{"compound": "NbN", "space_group": "P-6m2", "system": "dissolved Pt, rich limits set by the pure elements or spontaneous vacancies, ignoring other compounds", "method": "r2SCAN", "remark": "this method missed its lab check", "activation energy for Nb-vacancy-mediated diffusion at equilibrium under Nb-rich conditions, referenced to the most stable site [eV]": 5.81, "equilibrium activation energy Q for diffusion via N vacancies in the Nb-rich limit, measured from its lowest-energy site [eV]": 6.78, "equilibrium activation energy Q for diffusion via Nb vacancies in the N-rich limit, measured from its lowest-energy site [eV]": 3.16, "activation energy for N-vacancy-mediated diffusion at equilibrium under N-rich conditions, referenced to the most stable site [eV]": 14.75}